Crystal	System	Functional	Remark	Bond length d(N-C) [Å]	Bond length d(N-Zr) [Å]	z − z(top heavy atom of the adsorbate-free surface) [Å]
hydroxylated monoclinic HfO₂(-111) surface (2.3 terminal OH/nm², 2.3 bridging OH/nm²)	N atom (in C4H12N2Zr; bonded to 2 C and Zr) of the adsorbed product of the step O-H* + O-Zr(NMe2)3* → (O)2Zr(NMe2)2* + HNMe2 (earlier: Zr(NMe2)4 binds at O-H and loses NMe2 as HNMe2), surface coverage 0.76 nm⁻²	r2SCAN+rVV10	the product may have lower forms	1.45	2.04	2.0